Calculated properties

We ran r2SCAN+SOC on CaRu2GeAs (I4mm) (+0.5% biaxial strain in the (100) plane) and found that its density of states N(E) averaged over approximately E_F ± 0.2 eV is 0.518 states/eV per atom, its elastic strain energy is 0.557 meV per atom and its mean in-plane normal stress in the tension-positive convention is 0.981 GPa. When full-Heusler MnFe₂Si (+3.6% shear strain between [110] and [001]) is calculated with PBEsol+DMFT, the maximum long-time d-shell magnetic moment in the paramagnetic phase is 2.697 Bohr magnetons and the highest instantaneous on-site magnetic moment of the d electrons is 3.037 Bohr magnetons. We ran r2SCAN on monoclinic Ni1 Pd1 Zn10 (C2/m, monoclinic) and found that its Ni-site bond length averaged over the 12 nearest neighbours is 2.646 angstrom. When monoclinic As1 Ga1 In2 P1 Sb1 (Cm, monoclinic) is calculated with r2SCAN, the ΔH_f is -0.32 eV/atom. We ran PET-OMat-S (machine-learned potential) on rhombohedral Al1 La2 Lu1 O6 (R3̄, rhombohedral) and found that its single-crystal elastic constant C44 is 56.53 GPa, its ν_VRH is 0.317, its v_L (polycrystal) is 5.702 km s⁻¹, its transverse acoustic velocity v_T in polycrystalline form is 2.954 km s⁻¹ and its Θ_D (elastic) is 419.7 K. We ran PET-MAD-S 1.6 (machine-learned potential) on Fr2WOCl5 (I4mm) (at 2 GPa) (remark: without LO-TO splitting) and found that its highest Γ-point phonon frequency is 958 cm-1. When HfIr2Si2 (I4/mmm) is calculated with r2SCAN, the ΔH_f is -0.91 eV/atom. We ran HSE06 on trigonal Ca2 Se3 Sn1 (P3̄m1, trigonal) and found that its ΔH_f is -1.58 eV/atom.